We ran DFT (PBEsol) on N2NiY2 (I4/mmm) (remark: doubtful) and found that its room-temperature resistivity is 31 micro-ohm cm. We ran r2SCAN meta-GGA on InNi6Sb (P-6m2) and found that its room-temperature resistivity is 14 micro-ohm cm. When ordered Hf1.5Zr0.5Rh (P4/mmm) (using the Hf3TaRh2 cell parameters) is calculated with r2SCAN meta-GGA, the room-temperature resistivity is 36 micro-ohm cm. When RuTa (P4/nmm) is calculated with DFT (PBEsol), the room-temperature resistivity is 39 micro-ohm cm. When RuSi (ruthenium monosilicide) (P2_1/c) is calculated with r2SCAN meta-GGA, the room-temperature resistivity is 48 micro-ohm cm. We ran DFT (PBEsol) on Pt2ScZn3 (P6/mmm) and found that its room-temperature resistivity is 15 micro-ohm cm. We ran r2SCAN meta-GGA on ordered Mo0.375W0.625 (Cmmm) and found that its room-temperature resistivity is 6 micro-ohm cm. We ran r2SCAN meta-GGA on NbTiCN (P-6m2) and found that its room-temperature resistivity is 49 micro-ohm cm. We ran DFT (PBEsol) on IrMgZn2 (I4/mmm) and found that its room-temperature resistivity is 12 micro-ohm cm. When AgRuScY (P4mm) is calculated with DFT (PBEsol), the room-temperature resistivity is 15 micro-ohm cm. When HfP2Pd2 (P-3m1) is calculated with r2SCAN meta-GGA, the room-temperature resistivity is 25 micro-ohm cm. When AsScSr (P4/nmm) is calculated with r2SCAN meta-GGA (remark: doubtful), the room-temperature resistivity is 73 micro-ohm cm. We ran DFT (PBEsol) on Ca4LaMg (P4/mmm) (using the SrCa4Mg cell parameters) and found that its room-temperature resistivity is 83 micro-ohm cm. We ran r2SCAN meta-GGA on Ga2RhRu (Fm-3m) and found that its room-temperature resistivity is 4 micro-ohm cm. We ran DFT (PBEsol) on AgMgNiSc (F-43m) and found that its room-temperature resistivity is 13 micro-ohm cm. When B4N3P (P3m1) is calculated with DFT (PBEsol), the room-temperature resistivity is 32 micro-ohm cm.